First-principles data

compound & system & functional & remark & result \\
\hline
a free-standing (101) film of 8 cation layers cut from non-polar orthorhombic (Pbcn) ZrO2 & indexed on a 5.0 × 5.6 × 5.2 Å cell, bare & r²SCAN+rVV10 & not checked against measurements; the Pbcn crystal isn't quite a minimum; the film left that phase as it relaxed, and what it became depends on the search & cation layer 1–2 spacing (surface layer = 1, avg. of both sides) 0.960 Å; cation layer 2–3 spacing (surface layer = 1, avg. of both sides) 2.596 Å; cation layer 3–4 spacing (surface layer = 1, avg. of both sides) 1.086 Å; cation layer 4–5 spacing (surface layer = 1, avg. of both sides) 2.520 Å \\
free-standing (110) slab of polar orthorhombic (Pca21) HfO2 with 4 cation layers & polar axis c, bare & r²SCAN+rVV10 & not checked against measurements & cation layer 1–2 spacing (surface layer = 1, avg. of both sides) 1.215 Å; cation layer 2–3 spacing (surface layer = 1, avg. of both sides) 2.361 Å \\